Calculated properties

## interstitial C at the asymmetric 53° grain boundary (12 -10 -2 3)/(-4 -6 10 13) in hcp Ru, site ranked 24 of 123 from the most stable by a learned potential, 0.77 solute atoms per nm²
DFT-PBEsol results
remark: not checked against measurements
E_seg relative to the most stable site in bulk Ru (negative if bound): -0.79 eV